DFT results

rhombohedral Al2 F1 Li1 O3 [R-3m] was studied in DFT (r2SCAN), where its bulk modulus equals 145 GPa. Within DFT (r2SCAN), monoclinic Ba2 In2 N4 Sn1 [C2/m] is found to have a formation energy of -0.42 eV/atom. tetragonal Mn1 N1 Si1 Th1 [P4/nmm] was studied in DFT (r2SCAN), where its largest site-resolved magnetic moment equals 3.24 μB, its saturation magnetization equals 0.00 T, its absolute value of the spin polarization at E_F equals 0.00 % and its E(lowest non-FM order) − E(FM) equals -52 meV per magnetic atom. rhombohedral B4 Cd2 Zr3 [R-3m] was studied in DFT (r2SCAN), where its bulk modulus equals 137 GPa. monoclinic Ge1 O4 Pd1 [P2_1/c] was studied in DFT (r2SCAN), where its crystal density equals 6.75 g/cm3, its energy relative to competing phases equals 4 meV per atom and its E_coh per atom equals 4.33 eV/atom. Within r2SCAN+rVV10, orthorhombic Al2 Ga2 In2 Mn3 Te12 [Pmm2] is found to have a crystal density of 5.16 g/cm3, an energy relative to competing phases of 33 meV per atom and an E_coh per atom of 3.28 eV/atom. monoclinic Mo1 Ni2 P3 Zn1 [P2_1/m] was studied in r2SCAN+rVV10, where its formation energy equals -0.45 eV/atom. Within DFT (r2SCAN), the (021) surface of BaPd5Bi3 [Cmcm] is found to have a WF of 3.53 eV. Within DFT (r2SCAN), orthorhombic Ge1 Hf2 O2 [Cmcm] is found to have a crystal density of 10.98 g/cm3, an energy relative to competing phases of 83 meV per atom, an E_coh per atom of 6.93 eV/atom and a total DOS at the Fermi energy of 0.10 per eV per atom. triclinic Mg1 N1 Nb1 O5 Sc2 [P1] was studied in DFT (r2SCAN), where its bulk modulus equals 173 GPa. Within DFT (r2SCAN), HfMo3O6 [C2/m] is found to have a formation energy of -2.25 eV/atom. monoclinic La2 O1 Se4 Si1 [P2_1] (non-spin-polarized) was studied in r2SCAN+rVV10, where its formation energy equals -2.02 eV/atom. Within DFT (PBEsol), NbNiC [P4/mmm] (remark: the magnetic order is undecided) is found to have a magnetic moment per atom of 0.00 μB/atom. Al2Ti3O5 [P-1] was studied in r2SCAN+U (remark: the magnetic order is undecided), where its magnetic moment per atom equals 0.12 μB/atom. Within DFT (r2SCAN), orthorhombic B4 Be4 W3 [Immm] is found to have a formation energy of -0.21 eV/atom. Experimentally, FePO4 (heterosite, Pnma) has a formation enthalpy of -299.6 kcal/mol. FePO4 [P-1] was studied in r2SCAN+U, where its formation energy equals -1.91 eV/atom.